{"compound": "Fr3ScS3", "space_group": "C2/m, monoclinic", "method": "r2SCAN+rVV10", "mean Bader basin volume (Fr) [Å³]": 44.8, "mean Bader basin volume (Sc) [Å³]": 11.7, "mean Bader basin volume (S) [Å³]": 40.6}
{"compound": "Zr2Zn16Al", "space_group": "R3m", "method": "r2SCAN meta-GGA", "mean Bader basin volume (Zr) [Å³]": 16.7, "mean Bader basin volume (Zn) [Å³]": 14.6, "mean Bader basin volume (Al) [Å³]": 13.3}
{"compound": "C12H8CdN2O5", "space_group": "P-1, triclinic", "method": "r2SCAN+rVV10", "mean Bader basin volume (N) [Å³]": 12.9, "mean Bader basin volume (H) [Å³]": 5.0, "mean Bader basin volume (Cd) [Å³]": 14.6, "mean Bader basin volume (C) [Å³]": 8.9, "mean Bader basin volume (O) [Å³]": 16.6}
{"compound": "RbCeNiF6", "space_group": "P-31c", "method": "r2SCAN+U", "mean Bader basin volume (Rb) [Å³]": 27.6, "mean Bader basin volume (Ce) [Å³]": 19.1, "mean Bader basin volume (Ni) [Å³]": 8.9, "mean Bader basin volume (F) [Å³]": 17.3}
{"compound": "Ni12GaSn3", "space_group": "P4/mmm", "method": "r2SCAN meta-GGA", "mean Bader basin volume (Ni) [Å³]": 11.7, "mean Bader basin volume (Ga) [Å³]": 11.1, "mean Bader basin volume (Sn) [Å³]": 14.7}
{"compound": "TlV5Se8", "space_group": "Cm", "method": "r2SCAN meta-GGA", "mean Bader basin volume (Tl) [Å³]": 29.1, "mean Bader basin volume (V) [Å³]": 10.6, "mean Bader basin volume (Se) [Å³]": 27.0}
{"compound": "Y2Zn2Te", "space_group": "R-3m, rhombohedral", "method": "r2SCAN meta-GGA", "mean Bader basin volume (Y) [Å³]": 17.1, "mean Bader basin volume (Zn) [Å³]": 22.8, "mean Bader basin volume (Te) [Å³]": 41.3}
{"compound": "C10H10ClN3O2S", "space_group": "Cc, monoclinic", "method": "r2SCAN+rVV10", "mean Bader basin volume (C) [Å³]": 10.5, "mean Bader basin volume (H) [Å³]": 5.7, "mean Bader basin volume (O) [Å³]": 18.2, "mean Bader basin volume (N) [Å³]": 13.4, "mean Bader basin volume (S) [Å³]": 5.2, "mean Bader basin volume (Cl) [Å³]": 29.4}